BaMgZrTe4 (I-4, no. 82) by r²SCAN+rVV10 -> bulk modulus K 22 GPa
Sb2TeS2 (R3m, no. 160) by vdW-DF3-opt2 -> ΔHf -0.23 eV atom⁻¹
Li2HgZnI4(110) (I-42m, no. 121) by r²SCAN -> γ_surf 0.01 J m-2
Cs2NiO3 (Cmce, no. 64) by r²SCAN -> shear modulus G 13 GPa, E 35 GPa
TiMn7Co16Si8 (Fm-3m, no. 225) by r²SCAN -> net magnetization 1.16 μ_B/atom
MnFeRu4Sn2 (P4/mmm) by r²SCAN -> bulk modulus K 210 GPa
FeP3N6 (Pna2_1, no. 33) by r²SCAN+rVV10 -> maximum local magnetic moment 3.66 μB, net magnetization 0.00 T, energy advantage of parallel spin alignment over the best alternative arrangement -45 meV per magnetic atom
BeB12N2 (R-3m, no. 166) by r²SCAN -> density ρ 2.57 g/cm3, energy relative to competing phases -69 meV/atom, energy of cohesion 6.33 eV atom⁻¹
BaNiO3-type barium zirconium selenide by r²SCANh -> computed Eg (direct) 0.24 eV, density ρ 5.33 g/cm3, energy relative to competing phases 71 meV/atom
Mn4Si3 (I222, no. 23) by r²SCAN -> net magnetization 1.54 μ_B/atom
Ti2TaC3(010) (Pnma, no. 62) by r²SCAN -> γ_surf 1.73 J m-2
MoCrGe4 (F222), double counting: fixed, bands: pbesol, kelvin: 600 by PBEsol+DMFT at 600 K with a fixed double counting -> relative DMFT spectral weight of the magnetic ions at the poorer gap edge (taken as 0 for no gap or a gap set by a wide band) 0.00 %
NbMn4P2 (P4_2/mnm, no. 136) by r²SCAN -> ΔHf -0.48 eV atom⁻¹
Ni2TeS2 (P4/mmm, no. 123) by r²SCAN+rVV10 (remark: the magnetic order is undecided) -> net magnetization 0.09 μ_B/atom
Al2WO5 (P-1) by HSE -> ΔHf -2.64 eV atom⁻¹
LiCaFeN2 (P3m1, no. 156) by r²SCANh -> computed band gap 1.89 eV